Computed values

PBEsol run on Pb7S3Se4 (R3m) (remark: without LO-TO splitting) finished: highest phonon wavenumber at q = 0 (without LO–TO splitting) = 223 cm^-1
PET-OMat-S (machine-learned potential) run on HfTiMoCu (P4mm), at the lattice parameters of HfTiMoPd finished: lowest zone-center optical phonon frequency (negative if imaginary) = 87.94 cm^-1
r²SCAN+rVV10 run on Au3Sn2Pb (R32) finished: D(E) averaged from about 0.4 eV below to about 0.4 eV above EF = 0.341 states/eV per atom
PBEsol run on MgCdSe2 (P-4m2), +0.75% (100) biaxial strain finished: strain energy = 0.708 meV per atom, mean in-plane normal stress in the tension-positive convention = 0.559 GPa
SCAN+rVV10 run on Ca2Ge4AsP3 (Pm) (remark: doubtful: it includes the strain energy of another functional's geometry) finished: E_mix (ref. CaGe2P2 and CaGe2As2, both R-3m) = 3.162 meV per atom
PBEsol run on GaAl2BP4 (P3m1), +0.5% (0001) biaxial strain finished: theoretical E_gap = 0.7 eV
r2SCAN run on HfGe3O8 (Pm) finished: lowest zone-center optical phonon frequency (negative if imaginary) = 82.56 cm^-1, average high-frequency dielectric constant = 3.338, long-wavelength index of refraction (isotropic average) = 1.827
HSE06 run on Zr3N2 (R-3m), at 1.5 GPa finished: lowest zone-center optical phonon frequency (negative if imaginary) = 104.6 cm^-1
PBEsol run on HfZr2SSe5 (P3m1) (remark: doubtful: it includes the strain energy of another functional's geometry) finished: formation energy per atom = -1.4 eV atom⁻¹
PBEsol+DMFT run on K2MnCl4Br2 (I4/mmm), +1.2% (001) biaxial strain finished: maximum long-time d-shell magnetic moment in the paramagnetic phase = 3.301 μB, largest instantaneous d-shell magnetic moment = 3.508 μB
r2SCAN run on Cs2Na2STe (P4mm) finished: average electron effective mass = 0.27 m_e
PBEsol run on ScTaMo4 (F-43m) finished: D(E) averaged from about 0.2 eV below to about 0.2 eV above EF = 0.500 states/eV per atom, G_Hill = 69.32 GPa, Young's modulus (Voigt–Reuss–Hill average) = 187.4 GPa, C11 = 288.3 GPa, C12 = 172.8 GPa, C44 = 78.31 GPa